Q: What does DFT-PBEsol give for the solute element Mn at the (110)-oriented free surface of molybdenum (space group Im-3m, cubic) (unreconstructed vicinal (5 4 -1) surface, steps along [1-11], terrace width 11.5 Å, one Mn per 8.1 Å of step length, Mn substituting for a surface-layer Mo atom in the middle of the terrace) (remark: converged only to about 0.04 eV)?
A: The work-function shift Δφ with respect to the clean surface is 0.00 eV.

Q: What does DFT-PBEsol give for the solute element Au at the (111)-oriented free surface of nickel (space group Fm-3m, cubic) (surface: vicinal (332) (unreconstructed), step: B (close-packed, triangular microfacet), terrace width: 11.3 Å, line density: 1 Au/7.3 Å of step, site: substitutional Au_Ni (top layer, mid-terrace)) (remark: converged only to about 0.04 eV)?
A: The work-function shift Δφ with respect to the clean surface is -0.01 eV.

Q: What does DFT-PBEsol give for adsorbed atomic C on the (0001) surface of Ru (space group P63/mmc) (unreconstructed, with the A step (close-packed, with a square microfacet), on the vicinal (01-19) surface with terraces 10.5 Å wide on average, between A and B steps in turn, one C per 8.1 Å of step, with C at the step, bonded to 2 Ru of the step's edge and 2 Ru of the step's foot) (remark: converged only to about 0.04 eV)?
A: The work-function shift Δφ with respect to the clean surface is 0.06 eV.

Task: estimate the DFT-PBEsol result for adsorbed atomic N on the (111) surface of Cu (space group Fm-3m) (unreconstructed, with the A step (close-packed, with a square microfacet), on the vicinal (557) surface with terraces 12.4 Å wide, one N per 7.6 Å of step, with N in the terrace's middle, in an hcp hollow, bonded to 3 Cu of the terrace) (remark: converged only to about 0.04 eV).
Answer: work-function shift Δφ with respect to the clean surface 0.21 eV

Q: What does DFT-PBEsol give for the solute element In at the (111)-oriented free surface of palladium (space group Fm-3m, cubic) (vicinal (332) face without reconstruction, 12.7 Å terraces separated by close-packed B ledges (triangular microfacets), one ledge-attached In adatom per 8.2 Å of ledge) (remark: converged only to about 0.04 eV)?
A: The work-function shift Δφ with respect to the clean surface is -0.13 eV.